DFT results

K₃Pm₂BiSe₆ (space group C2/m) by r2SCAN+rVV10 shifted to the HSE06 gap (remark: 4f levels left out) => absorption threshold for vertical transitions at α = 1 μm⁻¹ 3.42 eV, calculated absorption onset relative to the band gap 0.27 eV, absorption threshold for vertical transitions at α = 10 μm⁻¹ 3.53 eV, direct contribution to the absorption coefficient at 589 nm 0.00 per μm, ideal solar conversion efficiency of a 0.5 micron thick PV cell without phonon-assisted absorption 1.4 %
RaNi₂F₆ (space group P3̄1m) by r2SCAN+U shifted to the HSE06 gap => absorption threshold for vertical transitions at α = 1 μm⁻¹ 6.45 eV, calculated absorption onset relative to the band gap 0.22 eV, absorption threshold for vertical transitions at α = 10 μm⁻¹ 8.31 eV, direct contribution to the absorption coefficient at 589 nm 0.00 per μm, ideal solar conversion efficiency of a 0.5 micron thick PV cell without phonon-assisted absorption 0.0 %
weberite-type Ag₂ZnFeF₇ by r2SCAN+U shifted to the HSE06 gap => absorption threshold for vertical transitions at α = 1 μm⁻¹ 2.94 eV, calculated absorption onset relative to the band gap 0.01 eV, absorption threshold for vertical transitions at α = 10 μm⁻¹ 2.97 eV, direct contribution to the absorption coefficient at 589 nm 0.00 per μm, ideal solar conversion efficiency of a 0.5 micron thick PV cell without phonon-assisted absorption 4.2 %
NaMnPuCl₆ (space group P3̄1c) by r2SCAN+U+rVV10 shifted to the HSE06 gap => absorption threshold for vertical transitions at α = 1 μm⁻¹ 5.18 eV, calculated absorption onset relative to the band gap 1.58 eV, absorption threshold for vertical transitions at α = 10 μm⁻¹ 6.11 eV, direct contribution to the absorption coefficient at 589 nm 0.00 per μm, ideal solar conversion efficiency of a 0.5 micron thick PV cell without phonon-assisted absorption 0.1 %
K6(SeO5)(SeO4) (space group P41212) by r2SCAN shifted to the HSE06 gap => absorption threshold for vertical transitions at α = 1 μm⁻¹ 4.60 eV, calculated absorption onset relative to the band gap 0.85 eV, absorption threshold for vertical transitions at α = 10 μm⁻¹ 6.12 eV, direct contribution to the absorption coefficient at 589 nm 0.00 per μm, ideal solar conversion efficiency of a 0.5 micron thick PV cell without phonon-assisted absorption 0.0 %
TlNpH₂F₈ (space group P1̄) by r2SCAN+rVV10 shifted to the HSE06 gap => absorption threshold for vertical transitions at α = 1 μm⁻¹ 4.45 eV, calculated absorption onset relative to the band gap 1.13 eV, absorption threshold for vertical transitions at α = 10 μm⁻¹ 6.22 eV, direct contribution to the absorption coefficient at 589 nm 0.00 per μm, ideal solar conversion efficiency of a 0.5 micron thick PV cell without phonon-assisted absorption 0.3 %
(NH₄)₄(HTeOF₃)(HTeSO₅F₃)(SO₄) (space group P1) by r2SCAN+rVV10 shifted to the HSE06 gap => absorption threshold for vertical transitions at α = 1 μm⁻¹ 6.15 eV, calculated absorption onset relative to the band gap 0.00 eV, absorption threshold for vertical transitions at α = 10 μm⁻¹ 6.21 eV, direct contribution to the absorption coefficient at 589 nm 0.00 per μm, ideal solar conversion efficiency of a 0.5 micron thick PV cell without phonon-assisted absorption 0.0 %
Cs5I3Br2 (space group C2/m) by r2SCAN+rVV10 shifted to the HSE06 gap => absorption threshold for vertical transitions at α = 1 μm⁻¹ 5.02 eV, calculated absorption onset relative to the band gap 0.06 eV, absorption threshold for vertical transitions at α = 10 μm⁻¹ 5.53 eV, direct contribution to the absorption coefficient at 589 nm 0.00 per μm, ideal solar conversion efficiency of a 0.5 micron thick PV cell without phonon-assisted absorption 0.0 %
Sc₃Pu(BO₃)₄ (space group C2) by r2SCAN shifted to the HSE06 gap => absorption threshold for vertical transitions at α = 1 μm⁻¹ 3.85 eV, calculated absorption onset relative to the band gap 0.25 eV, absorption threshold for vertical transitions at α = 10 μm⁻¹ 6.57 eV, direct contribution to the absorption coefficient at 589 nm 0.00 per μm, ideal solar conversion efficiency of a 0.5 micron thick PV cell without phonon-assisted absorption 0.2 %
CsLiSrCl₄ (space group P2₁/m) by r2SCAN+rVV10 shifted to the HSE06 gap => absorption threshold for vertical transitions at α = 1 μm⁻¹ 6.78 eV, calculated absorption onset relative to the band gap 0.28 eV, absorption threshold for vertical transitions at α = 10 μm⁻¹ 7.48 eV, direct contribution to the absorption coefficient at 589 nm 0.00 per μm, ideal solar conversion efficiency of a 0.5 micron thick PV cell without phonon-assisted absorption 0.0 %
SiO₂ (space group I4/mcm) by r2SCAN shifted to the HSE06 gap => absorption threshold for vertical transitions at α = 1 μm⁻¹ 9.08 eV, calculated absorption onset relative to the band gap 1.82 eV, absorption threshold for vertical transitions at α = 10 μm⁻¹ 9.54 eV, direct contribution to the absorption coefficient at 589 nm 0.00 per μm, ideal solar conversion efficiency of a 0.5 micron thick PV cell without phonon-assisted absorption 0.0 %
C₇H₉ClO₃ (space group P2₁) by r2SCAN+rVV10 shifted to the HSE06 gap => absorption threshold for vertical transitions at α = 1 μm⁻¹ 4.42 eV, calculated absorption onset relative to the band gap 0.03 eV, absorption threshold for vertical transitions at α = 10 μm⁻¹ 4.82 eV, direct contribution to the absorption coefficient at 589 nm 0.00 per μm, ideal solar conversion efficiency of a 0.5 micron thick PV cell without phonon-assisted absorption 0.0 %
CoBrF (space group C2/m) by r2SCAN+U+rVV10 shifted to the HSE06 gap => absorption threshold for vertical transitions at α = 1 μm⁻¹ 3.81 eV, calculated absorption onset relative to the band gap 0.19 eV, absorption threshold for vertical transitions at α = 10 μm⁻¹ 4.81 eV, direct contribution to the absorption coefficient at 589 nm 0.00 per μm, ideal solar conversion efficiency of a 0.5 micron thick PV cell without phonon-assisted absorption 0.3 %
C₁₇H₁₃F₄NOS (space group P1̄) by r2SCAN+rVV10 shifted to the HSE06 gap => absorption threshold for vertical transitions at α = 1 μm⁻¹ 3.91 eV, calculated absorption onset relative to the band gap 0.08 eV, absorption threshold for vertical transitions at α = 10 μm⁻¹ 4.07 eV, direct contribution to the absorption coefficient at 589 nm 0.00 per μm, ideal solar conversion efficiency of a 0.5 micron thick PV cell without phonon-assisted absorption 0.1 %
LiAlSi2O6 (space group P21/c) by r2SCAN shifted to the HSE06 gap => absorption threshold for vertical transitions at α = 1 μm⁻¹ 8.00 eV, calculated absorption onset relative to the band gap 0.45 eV, absorption threshold for vertical transitions at α = 10 μm⁻¹ 8.84 eV, direct contribution to the absorption coefficient at 589 nm 0.00 per μm, ideal solar conversion efficiency of a 0.5 micron thick PV cell without phonon-assisted absorption 0.0 %
C₁₉H₁₆N₂O (space group P1̄) by r2SCAN+rVV10 shifted to the HSE06 gap => absorption threshold for vertical transitions at α = 1 μm⁻¹ 3.63 eV, calculated absorption onset relative to the band gap 0.03 eV, absorption threshold for vertical transitions at α = 10 μm⁻¹ 3.64 eV, direct contribution to the absorption coefficient at 589 nm 0.00 per μm, ideal solar conversion efficiency of a 0.5 micron thick PV cell without phonon-assisted absorption 0.8 %
CsTl₂SrCl₅ (space group Immm) by r2SCAN+rVV10 shifted to the HSE06 gap => absorption threshold for vertical transitions at α = 1 μm⁻¹ 5.12 eV, calculated absorption onset relative to the band gap 0.03 eV, absorption threshold for vertical transitions at α = 10 μm⁻¹ 5.35 eV, direct contribution to the absorption coefficient at 589 nm 0.00 per μm, ideal solar conversion efficiency of a 0.5 micron thick PV cell without phonon-assisted absorption 0.0 %
Ba₂Ca₂OSe₂F₂ (space group I4/mmm) by r2SCAN shifted to the HSE06 gap => absorption threshold for vertical transitions at α = 1 μm⁻¹ 4.38 eV, calculated absorption onset relative to the band gap 0.19 eV, absorption threshold for vertical transitions at α = 10 μm⁻¹ 4.79 eV, direct contribution to the absorption coefficient at 589 nm 0.00 per μm, ideal solar conversion efficiency of a 0.5 micron thick PV cell without phonon-assisted absorption 0.0 %
LiAuCl₄ (space group C2/c) by r2SCAN shifted to the HSE06 gap => absorption threshold for vertical transitions at α = 1 μm⁻¹ 3.18 eV, calculated absorption onset relative to the band gap 0.11 eV, absorption threshold for vertical transitions at α = 10 μm⁻¹ 3.51 eV, direct contribution to the absorption coefficient at 589 nm 0.00 per μm, ideal solar conversion efficiency of a 0.5 micron thick PV cell without phonon-assisted absorption 2.8 %
AgAlF5 (space group Immm) by r2SCAN shifted to the HSE06 gap => absorption threshold for vertical transitions at α = 1 μm⁻¹ 2.77 eV, calculated absorption onset relative to the band gap 0.11 eV, absorption threshold for vertical transitions at α = 10 μm⁻¹ 3.42 eV, direct contribution to the absorption coefficient at 589 nm 0.00 per μm, ideal solar conversion efficiency of a 0.5 micron thick PV cell without phonon-assisted absorption 5.7 %
AcTc₂O₈Br (space group C2/m) by r2SCAN shifted to the HSE06 gap => absorption threshold for vertical transitions at α = 1 μm⁻¹ 3.18 eV, calculated absorption onset relative to the band gap 0.13 eV, absorption threshold for vertical transitions at α = 10 μm⁻¹ 3.31 eV, direct contribution to the absorption coefficient at 589 nm 0.00 per μm, ideal solar conversion efficiency of a 0.5 micron thick PV cell without phonon-assisted absorption 2.9 %
Mg(SH)I (space group P6₃mc) by r2SCAN+rVV10 shifted to the HSE06 gap => absorption threshold for vertical transitions at α = 1 μm⁻¹ 4.72 eV, calculated absorption onset relative to the band gap 0.42 eV, absorption threshold for vertical transitions at α = 10 μm⁻¹ 5.10 eV, direct contribution to the absorption coefficient at 589 nm 0.00 per μm, ideal solar conversion efficiency of a 0.5 micron thick PV cell without phonon-assisted absorption 0.0 %
rhombohedral DyOF by r2SCAN shifted to the HSE06 gap (remark: 4f levels left out) => absorption threshold for vertical transitions at α = 1 μm⁻¹ 6.68 eV, calculated absorption onset relative to the band gap 0.02 eV, absorption threshold for vertical transitions at α = 10 μm⁻¹ 7.71 eV, direct contribution to the absorption coefficient at 589 nm 0.00 per μm, ideal solar conversion efficiency of a 0.5 micron thick PV cell without phonon-assisted absorption 0.0 %
C5H9N3 (space group P21/c) by r2SCAN+rVV10 shifted to the HSE06 gap => absorption threshold for vertical transitions at α = 1 μm⁻¹ 6.07 eV, calculated absorption onset relative to the band gap 0.02 eV, absorption threshold for vertical transitions at α = 10 μm⁻¹ 6.22 eV, direct contribution to the absorption coefficient at 589 nm 0.00 per μm, ideal solar conversion efficiency of a 0.5 micron thick PV cell without phonon-assisted absorption 0.0 %